Calculated properties

pristine cobalt (0001) substrate, surface Co atom (bonded to 9 Co, and to B of the adsorbate; level with the adsorbate-free surface's top heavy atom) beside the adsorbed product of the step BH3 → BH2* + H*, θ = 1.19 nm⁻² / PBEsol ΔSCF on r2SCAN+rVV10 geometries (remark: its lab check passed, but had no case like this; the product may have lower forms; about the mean of a spin-split line) / binding energy offset of the cobalt 2p3/2 photoemission peak from the substrate's own peak: -0.11 eV